DFT-r2SCAN gives trigonal GeZnO2 in #156 (remark: doubtful) a m_h* (harmonic average over directions) of 0.668 m₀.
DFT-PBE predicts that rhombohedral AlIn4P3As2 in #160 (remark: doubtful: the gap is so narrow that the bands may be inverted) has a m_h* (harmonic average over directions) of 0.084 m₀.
DFT-PBEsol gives orthorhombic YAlO3 (yttrium orthoaluminate) in #74 (uniaxially strained by -0.75% along [100]) a m_h* (harmonic average over directions) of 0.963 m₀, an elastic strain energy of 0.669 meV atom⁻¹ and a uniaxial stress (tension positive) of -2.600 GPa.
DFT-PBE gives rhombohedral TiHfPb2O6 in #160 a m_h* (harmonic average over directions) of 0.672 m₀ and a total energy with respect to the Pmm2 structure of 6.32 meV atom⁻¹.
DFT-PBE gives monoclinic AlGa5As6 in #8 a m_h* (harmonic average over directions) of 0.075 m₀.
r²SCAN+D3(BJ) predicts that rhombohedral AlGa3N4 in #166 (+1.5% biaxial strain in (0001), no Poisson relaxation) has a m_h* (harmonic average over directions) of 0.713 m₀.
DFT-PBEsol gives orthorhombic SiSnO4 in #65 a m_h* (harmonic average over directions) of 1.337 m₀.
LAK predicts that monoclinic AlGa2BSb4 in #8 has a m_h* (harmonic average over directions) of 0.121 m₀.
vdW-DF predicts that hexagonal MoSeTe in #187 (remark: doubtful: the gap is so narrow that the bands may be inverted) has a m_h* (harmonic average over directions) of 1.193 m₀.
GLLB-SC gives monoclinic HfCl4 (hafnium tetrachloride) in #13 (uniaxially strained by +0.5% along [001]) (remark: doubtful) a m_h* (harmonic average over directions) of 1.808 m₀.
vdW-DF-C09 predicts that orthorhombic Zn2CdCaO4 in #38 (+3% biaxial strain in (010), no Poisson relaxation) has a m_h* (harmonic average over directions) of 0.553 m₀, an elastic strain energy of 22.39 meV atom⁻¹ and a direction-averaged in-plane stress σ_ip (positive for tension) of 7.725 GPa.
DFT-PBEsol predicts that monoclinic Ge5Si11 in #6 (under biaxial strain of +0.5% in the (001) plane) has a m_h* (harmonic average over directions) of 0.166 m₀, an elastic strain energy of 0.668 meV atom⁻¹ and a direction-averaged in-plane stress σ_ip (positive for tension) of 1.019 GPa.
DFT-r2SCAN predicts that trigonal LuYO3 in #156 (under biaxial strain of -2% in the (0001) plane) has a m_h* (harmonic average over directions) of 0.958 m₀ and a direction-averaged in-plane stress σ_ip (positive for tension) of -6.599 GPa.
rev-vdW-DF2 predicts that trigonal SnZrSSe3 in #156 (under biaxial strain of +2.4% in the (0001) plane) has a m_h* (harmonic average over directions) of 0.559 m₀, an elastic strain energy of 11.05 meV atom⁻¹ and a direction-averaged in-plane stress σ_ip (positive for tension) of 2.860 GPa.
WC predicts that monoclinic Al3PAs2 in #8 has a m_h* (harmonic average over directions) of 0.266 m₀ and a configurational energy (Imm2 ordering taken as zero) of 1.798 meV atom⁻¹.
DFT-PBEsol predicts that tetragonal Zr2ScKO6 in #123 (remark: doubtful) has a m_h* (harmonic average over directions) of 1.229 m₀.
DFT-PBEsol predicts that an atomically thin sheet of CdI2 (cadmium(II) iodide) (ε_biax = +1% in plane) has a m_h* (harmonic average over directions) of 0.713 m₀, an elastic strain energy of 1.111 meV atom⁻¹ and an average in-plane stress (tensile positive) of 0.351 N/m.
PBEsol+U gives an atomically thin sheet of MoWO6 (uniaxially strained by +0.5% along a shortest lattice vector) a m_h* (harmonic average over directions) of 1.206 m₀.
DFT-PBEsol gives KAgMnS2 in I-4m2 (remark: not the ground state) a m_h* (harmonic average over directions) of 1.639 m₀, a modulus of rigidity (Hill average) of 13.39 GPa, a Young's modulus (Voigt–Reuss–Hill average) of 35.52 GPa, a stiffness matrix element C11 of 76.06 GPa, a stiffness matrix element C12 of 21.66 GPa and a stiffness matrix element C13 of 17.23 GPa.
DFT-PBEsol predicts that monoclinic Zn2Ga2InAlO8 in #6 (remark: doubtful) has a m_h* (harmonic average over directions) of 1.147 m₀.
DFT-PBEsol gives tetragonal Sn2SrCaO6 in #123 (at p = 6 GPa) (remark: doubtful) a m_h* (harmonic average over directions) of 0.943 m₀.
vdW-DF-cx gives orthorhombic WZrO5 in #31 (under biaxial strain of +2.4% in the (010) plane) a m_h* (harmonic average over directions) of 2.592 m₀.
revPBE gives cubic Cd3Na2Te4 in #215 a m_h* (harmonic average over directions) of 0.291 m₀.
DFT-PBEsol gives beta-Ge3N4 in P63/m (+2% biaxial strain in the (0001) plane) (remark: doubtful) a m_h* (harmonic average over directions) of 2.748 m₀.
DFT-PBE predicts that orthorhombic Ga5P3As2 in #44 has a m_h* (harmonic average over directions) of 0.174 m₀.
DFT (LDA) predicts that GaAl2As3 in P3m1 (-0.8% uniaxial strain along [1-100]) has a m_h* (harmonic average over directions) of 0.177 m₀, an elastic strain energy of 0.506 meV atom⁻¹ and a uniaxial stress (tension positive) of -0.897 GPa.
LAK gives rhombohedral Mg3Cd5S7Se in #160 a m_h* (harmonic average over directions) of 0.629 m₀.
GFN1-xTB (tight binding) gives HfTiZr2S8 in C222 (+1.5% biaxial strain in the (100) plane) (remark: doubtful) a m_h* (harmonic average over directions) of 0.735 m₀.
DFT (LDA) gives rhombohedral TiMg2GeO6 in #146 (uniaxial strain ∥ [0001]: +1%, transverse dimensions constant) a m_h* (harmonic average over directions) of 1.465 m₀, an elastic strain energy of 0.716 meV atom⁻¹ and a uniaxial stress (tension positive) of 2.872 GPa.
DFT (LDA) gives monoclinic GeSiO4 in #5 (under biaxial strain of -3.6% in the (001) plane) (remark: doubtful) a m_h* (harmonic average over directions) of 3.423 m₀.
r²SCAN+rVV10 predicts that tetragonal Zr2SrBaO6 in #123 (remark: doubtful) has a m_h* (harmonic average over directions) of 1.267 m₀.
DFT (LDA) gives tetragonal NaBrF in #139 (at p = 3 GPa) a m_h* (harmonic average over directions) of 0.893 m₀.